Within r²SCAN, ordered In<sub>0.5</sub>Ga<sub>0.5</sub>Sb in Cm (atomic ordering with Cm symmetry) is found to have an E − E(P1 ordering) of 6.824 meV atom⁻¹.